Calculated properties

NiCo3Si4 (space group R3) was studied in PET-OMat-S (machine-learned potential), where its enthalpy of formation equals -0.57 eV/atom.

Within PBE+U, ZrNiCsF₇ (space group Cmcm) is found to have an enthalpy of formation of -3.39 eV/atom.

Within MACE-MPA-0 (machine-learned potential), oP10-CrB₄ is found to have an enthalpy of formation of -0.32 eV/atom.

SnTiS₃Se (space group P3m1) was studied in LDA (remark: doubtful: it includes the strain energy of another functional's geometry), where its enthalpy of formation equals -0.88 eV/atom.

SiGe₁₅ (space group P3m1) was studied in PBE+D3 (remark: doubtful: it includes the strain energy of another functional's geometry), where its enthalpy of formation equals 0.03 eV/atom.

TiMg₂SiO₆ (space group R3) was studied in SevenNet-0+D3(BJ) (machine-learned potential), where its enthalpy of formation equals -2.92 eV/atom.

NaSH (space group P2₁/m) was studied in TPSS (remark: doubtful: it includes the strain energy of another functional's geometry), where its enthalpy of formation equals -0.69 eV/atom. In experiments on NaSH (R-3m), the formation enthalpy is -237.23 kJ/mol (298 K).

Within PBEsol, SnNbPb₂O₆ (space group P4mm) is found to have an enthalpy of formation of -1.79 eV/atom.

SrNa₄S₂F₂ (space group P4/mmm) was studied in r2SCAN+D3(BJ) (remark: doubtful: it includes the strain energy of another functional's geometry), where its enthalpy of formation equals -2.04 eV/atom.

TiSnNbS6 (space group P3m1) was studied in LDA (remark: doubtful: it includes the strain energy of another functional's geometry), where its enthalpy of formation equals -1.12 eV/atom.

Within PBE, NiMn₂O₃ (space group P-3m1) is found to have an enthalpy of formation of -1.08 eV/atom.

Within PBE, Pb₄V₃Zr₂ (space group P6₃/mcm) is found to have an enthalpy of formation of 0.23 eV/atom.